According to PBEsol on r2SCAN+rVV10 geometries, a free-standing (111) slab of nonpolar orthorhombic (Pbcn) Hf0.5Zr0.5O2 with 5 cation layers (indices based on a 4.9 × 5.7 × 5.2 Å unit cell, layered Hf/Zr ordering, 2 adsorbed H2O per face, 48 Å² surface cell) (remark: not checked against measurements; it may have no barrier to the lower form; only metastable) has an energy relative to the bulk monoclinic (P21/c) phase and free H2O at 0 K of 192.0 meV per cation.